Calculated properties

Q: What does the learned potential PET-MAD (on structures that it relaxed and DFT didn't) give for C15 HfW2 (ion: W, by: vacancy)?
A: The MLIP energy barrier for tungsten migration via the vacancy mechanism is 1.32 eV and the 3D percolation barrier for tungsten vacancy hopping, computed with a machine-learning force field (MLFF) is 1.32 eV.